First-principles data

formula, symmetry, theory, Zr 4d partial density of states at the Fermi level per eV per Zr atom, Nb 4d partial density of states at the Fermi level per eV per Nb atom, Fe 3d partial density of states at the Fermi level per eV per Fe atom, B 2p partial density of states at the Fermi level per eV per B atom
tetragonal B2 Fe5 Nb1 Zr2, "P4/mbm, #127", r2SCAN, 0.16, 0.16, 0.49, 0.092